First-principles data

r2SCAN+rVV10 predicts that Ta6Nb3Te2S3 [P2_1/m] has a net moment of 0.00 μB/atom.

r2SCAN+rVV10 gives MgZnTe2 [Pmn2_1] a net moment of 0.00 μB/atom.

DFT-r2SCAN predicts that Tb2Hf2O5Se2 [I4/mmm] (remark: 4f moments left out) has a net moment of 0.00 μB/atom.

r2SCAN+D4 gives AlGeSe3 [R-3] a net moment of 0.00 μB/atom.